Computed values

Calculations on FeCoGa (I4mm) with DFT-PBEsol yield an energy of formation of -0.15 eV/atom. Calculations on CuAgGeS3 (Cm) (-2.25% biaxial strain in the (001) plane) with DFT-r2SCAN yield a volume of 19.9 Å³/atom. With DFT-r2SCAN, we obtain for Mo4AuGeC2 (P-6m2) an energy of formation of -0.03 eV/atom. With DFT-r2SCAN, we obtain for ScIn3S6 (R-3) ((10-10) biaxial strain, ε = -1%) a strain normal to the (10-10) plane of 0.994 %.